β-gallia (C2/m, monoclinic), chlorine interstitial migration, path: the lowest for long-range travel along one line, charge -1
functional: DFT (r2SCAN)
remark: a rival form or path lies close; not checked against measurements
lowest eigenvalue of the saddle-point elastic dipole tensor relative to the orientation-averaged ground state (positive for lattice expansion): -4.1 eV
middle principal value of the elastic dipole difference between the transition state and the orientational average of the ground state, positive for expansion: -1.6 eV
largest principal value of the saddle-point elastic dipole tensor relative to the orientationally averaged ground-state dipole tensor (positive for lattice expansion): 6.8 eV